Within rev-vdW-DF2, ZrTiSe2S2 in Pm (1/1 SL) is found to have an electronic density of states near the Fermi level (within about 0.4 eV) of 0.238 states/eV per atom.
An isolated sheet of Sc2Se3 (parallel-stacked bilayer, Se on top of Se) was studied in N12-SX, where its calculated E_g equals 2.25 eV.